First-principles data

With HSE06 on r2SCAN geometries, we obtain for an O atom (bonded to 3 In and 1 Zn at 1.96 to 2.36 Å) in amorphous InGaZnO4 (cooled at 3 K/ps) (defect-free, quenched sample 4) (remark: such values missed their lab check; a learned potential made the glass) a C_Q(¹⁷O) of -2.42 MHz.